{"formula": "Zr(NMe2)4 adsorbed on hydroxylated wurtzite ZnO(0001), with 5.6 bridging OH per nm²", "case": "undissociated, 0.92 molecules/nm²", "xc": "r2SCAN+rVV10", "remark": "the slab has an unscreened polarization field; a bond of the surface opens", "shortest bond length between an Zr atom of the adsorbate and an O atom of the surface [angstrom]": 2.24, "shortest bond length between an N atom of the adsorbate and an Zn atom of the surface [angstrom]": 2.05, "largest change in Zr-N bond length on adsorption [angstrom]": 0.210, "largest change in C-N bond length on adsorption [angstrom]": 0.029, "largest change in C-H bond length on adsorption [angstrom]": 0.010}